First-principles data

Q: What does DFT-HSE06 give for the Mg_Hf–Ti_Hf center in ferroelectric orthorhombic HfO2 (remark: Mg_Hf–Ti_Hf(-4) may not be converged)?
A: The binding energy E_b (isolated defects minus complex) for (Mg_Hf-Ti_Hf)^-4 from Mg_Hf^-2 + Ti_Hf^-2 is -0.58 eV.